Simulation summary

Pt₅InP (P4/mmm) | HSE06 | computed band gap: 0.00 eV
MgHfO3 (R3c) | PBEsol | computed band gap: 5.20 eV
HfZrAg₂Cu₂Al₂ (P4̄m2), constrained to the HfZrPd₂Cu₂Al₂ lattice | PBEsol | computed band gap: 0.00 eV
KMg₄Sb₃ (R3̄m) | mTASK | computed band gap: 1.81 eV